CaZn2Ga4 (I4/mmm, #139) by PET-MAD-S 1.6 (machine-learned potential) -> formation energy from the elements -0.21 eV per atom
WMo8 (I4/mmm), +3.6% biaxial strain in the (100) plane, other dimensions held by EAM (force field) -> strain-induced change in total energy 74.71 meV atom⁻¹, ⟨σ∥⟩ (tension positive) 19.24 GPa
PdGeS4 (P2/m, #10), on the lattice of PdGeSe4 by HSE -> calculated lowest direct band-gap energy E_dir 1.546 eV
SrMgGaGe2 (I-4m2, #119) by GGA-PBEsol -> basal-plane ρλ 33.02 10⁻¹⁶ Ω m², ρλ product along [001] 9.486 10⁻¹⁶ Ω m², VRH Poisson's ratio 0.317, polycrystalline P-wave velocity 4.050 km/s, vt (polycrystal) 2.096 km/s, Debye characteristic temperature from elastic data 249.5 K
CsRbBr2F2 (I4mm, #107), at 3 GPa by r²SCAN -> lowest zone-center optical phonon frequency (negative if imaginary) 29.90 cm^-1, mean clamped-ion dielectric constant 2.901, zero-frequency electronic refractive index (directional average) 1.703, extraordinary minus ordinary refractive index 0.408
InAl3P2As2 (R3m, #160), -1% biaxial strain in the (0001) plane by PBEsol+D3(BJ) -> calculated energy band gap 1.04 eV
CdTa2O6 (C2/m, #12) by r2SCAN+D3(BJ) (remark: without LO-TO splitting) -> ω_max(Γ) 857 cm^-1
Li5PS (P4/mmm, #123), -0.8% uniaxial strain along [001] by vdW-DF-cx -> strain-induced change in total energy 0.200 meV atom⁻¹, longitudinal stress in uniaxial tension (+) or compression (−) -0.469 GPa
Lu2Sc4TaO12 (P1, #1) by r²SCAN -> volume per atom 11.8 A^3/atom
V4Fe3Co3Al2 (I4/mmm, #139) by r²SCAN (remark: doubtful) -> net spin moment 0.41 μB per atom
L21 MnCo2Al by MACE-MPA-0 (machine-learned potential) -> volume per atom 11.7 A^3/atom
h-BN by HSE -> calculated energy band gap 5.50 eV [measured: band gap 6.4 eV (hexagonal, approximate)]
W2S3Se (Imm2, #44), on the lattice of Sn2S3Se by GGA-PBEsol -> mean density of states in a window of roughly ±0.4 eV centred on EF 0.583 states/eV per atom
Al2B4AsP3Sb2 (Cm) by RPA@r2SCAN -> formation energy from the elements -0.12 eV per atom
BeO (F-43m, #216) by HISS -> calculated lowest direct band-gap energy E_dir 10.97 eV [measured: BeO (P63mc): band gap 10.6 eV]
Pd3CuZn2 (P4/mmm, #123) by r2SCAN+rVV10 -> volume per atom 13.5 A^3/atom